DFT results

formula & space group & case & method & semilocal electron affinity [eV] & semilocal ionisation energy [eV] \\
\hline
monoclinic gallium aluminum sulfide GaAlS3 & Cc, #9 & (010) surface plane & r²SCAN+rVV10 & 3.46 & 6.30 \\
orthorhombic CsInSiO4 & Imm2, #44 & (010) surface plane & r²SCAN+rVV10 & 3.86 & 7.11 \\